We ran DFT-r2SCAN on tetragonal W2Mn5SiB2 (space group P4/mbm, no. 127) and found that its mean Bader basin volume (W) is 13.9 Å³, its mean Bader basin volume (Mn) is 9.9 Å³, its mean Bader basin volume (Si) is 12.2 Å³ and its mean Bader basin volume (B) is 8.3 Å³.
We ran DFT-r2SCAN on rhombohedral Ru2Rh4Pd (space group R-3m, no. 166) and found that its absorption of a small sphere in water (400 to 700 nm) is 6.5 μm²/μm³ and its absorption of a small sphere in water (700 to 1350 nm) is 1.3 μm²/μm³.
When KLiTlF5 (space group C2/c) is calculated with DFT-r2SCAN, the hole mass (at 2° from the normal to the bc plane) is 5.6 m_e and the hole mass (along b) is 9.6 m_e.
We ran DFT-r2SCAN on Cu6OF11 (space group P1) and found that its electron density of states mass is 6.0 m_e, its effective density of conduction states at 300 K is 3.7e+20 per cm³, its distance to the next conduction band of its spin is 0.04 eV, its distance to the conduction bottom of the other spin is 0.71 eV, its hole mass is 6.6 m_e and its hole density of states mass is 5.5 m_e.
We ran DFT-r2SCAN on cubic Ba4BiSn3O12 (space group Im-3m, no. 229) and found that its mean Bader basin volume (Ba) is 22.5 Å³, its mean Bader basin volume (Bi) is 13.3 Å³, its mean Bader basin volume (Sn) is 9.8 Å³ and its mean Bader basin volume (O) is 13.6 Å³.
When trigonal SrLaCu2Sb2 (space group P-3m1, no. 164) is calculated with r²SCAN+rVV10, the colour CIELAB (L*) is 74, the colour CIELAB (a*) is -6, the colour CIELAB (b*) is 7 and the colour CIELAB (C*) is 9.
When Ruddlesden–Popper Sr2LaMn2O7 is calculated with r²SCAN+U, the mean interband ε2 from 800 to 2500 nm is 1.7.
We ran DFT-r2SCAN on orthorhombic Fe3Co5 (space group Cmmm, no. 65) and found that its magnetisation is 2.35 T and its spin polarisation at Fermi level is -58 %.
We ran DFT-r2SCAN on orthorhombic PdCrSe4 (space group Imma, no. 74) and found that its net moment is 0.0 μB/atom.
We ran r²SCAN+rVV10 on BiAlS3 (space group P21/c) and found that its field gradient Vzz (Bi) is -29.4 ×10²¹ V/m², its field gradient's asymmetry (Bi) is 0.59, its quadrupole coupling size (Bi) is 300 MHz, its highest NQR line (Bi) is 48.5 MHz, its field gradient Vzz (Al) is -1.63 ×10²¹ V/m² and its field gradient's asymmetry (Al) is 0.96.
We ran r²SCAN+U on monoclinic K2FeP2O6 (space group C2/m, no. 12) and found that its nearest neighbours (P–O) is 1.52 Å, its nearest neighbours (Fe–O) is 2.12 Å and its nearest neighbours (K–O) is 2.78 Å.
When orthorhombic Ta4VB6 (space group Cmmm, no. 65) is calculated with DFT-r2SCAN, the hydrostatic bulk modulus is 296 GPa.